Calculated properties

Formula & Space group & System & Method & Remark & Result \\
\hline
Zn2CdHgS4 & P-42m & - & GGA-PBEsol & - & volume 21.9 Å³ per atom \\
Ga3AlP2Sb2 & Pmm2 & - & LDA & without LO-TO splitting & top optical phonon 398 cm⁻¹ \\
tetragonal ZrO2 & - & +1% [001] uniaxial strain & rigid-ion Morse (force field) & doubtful & energy relative to the unstrained cell 2.158 meV/atom; uniaxial stress, positive in tension 6.261 GPa \\
CdAlSbSe & R3m & - & LDA & without LO-TO splitting & top optical phonon 343 cm⁻¹ \\
monoclinic GaAl3N2P2 & Pm & +4.5% [001] uniaxial strain & LDA & - & energy relative to the unstrained cell 15.29 meV/atom; uniaxial stress, positive in tension 7.615 GPa \\
tetragonal TaZnAl & P4/nmm & with the lattice vectors of TaAuAl & GGA-PBEsol & - & calculated band gap 0.00 eV \\
triclinic In2SnS5 & P1 & - & r²SCAN & - & mean electronic relative permittivity 4.987; long-wavelength refractive index (mean over directions) 2.233 \\
cubic MgZrNi4 & F-43m & - & PBEsol+DMFT & - & largest lasting moment of a d shell in the paramagnet 0.069 μB; largest instantaneous moment of a d shell 1.003 μB; mass enhancement of the quasiparticles 1.363 \\
orthorhombic TaSiC2 & Pmn2_1 & - & GGA-PBEsol & - & energy of formation 0.08 eV per atom \\
trigonal Sn2Ge7Si3 & P3m1 & shear strain of +1.5% between the [1-100] and [11-20] directions & PET-OMat-S (machine-learned potential) & - & lowest optical phonon at the zone centre (negative if imaginary) 34.68 cm⁻¹ \\
Sr2IrH5 & I4mm & +1.2% uniaxial strain along [001] & mBEEF & - & calculated smallest direct gap 0.922 eV \\
cubic WMo2Cr & F-43m & (001) biaxial strain, ε = -1.5% & HSE06 & - & energy relative to the unstrained cell 11.57 meV/atom; mean in-plane stress, positive in tension -9.357 GPa \\
NaLuRuH6 & F-43m & - & r²SCAN+D3(BJ)-ATM & - & calculated smallest direct gap 3.060 eV \\
orthorhombic Sn2Ge5C & Cmm2 & (100) biaxial strain, ε = -0.8% & GGA-PBEsol & - & density of states within about 0.2 eV of the Fermi level 0.143 states/eV per atom; energy relative to the unstrained cell 1.126 meV/atom; mean in-plane stress, positive in tension -1.065 GPa \\
orthorhombic GaAsO4 & Cmmm & - & HSE06 & - & calculated smallest direct gap 2.736 eV; hole mass (harmonic mean over directions) 1.335 m_e \\
trigonal Na2Mg2Si2O7 & P-31m & - & GW (G0W0@r²SCAN) & - & calculated band gap 7.09 eV \\